Calculated properties

| Crystal | System | Method | Remark | q_Bader(attacked As) [e] | Bader effective charge of the departing Se atom [e] | QTAIM charge of the molecule's attacking H atom [e] | Bader charge of the transferred hydrogen [e] |
|---|---|---|---|---|---|---|---|
| non-crystalline As2Se3 | reaction As-Se + H2 → As-H + H-Se of one molecule with one As-Se bond, at one 2.45 Å bond picked as typical, with the attacked As bonded to 3 Se, and the leaving Se to 2 As at an angle of 85° to the bond, at the transition state | r2SCAN+rVV10 | a learned potential made the glass | 0.62 | -0.39 | -0.21 | 0.13 |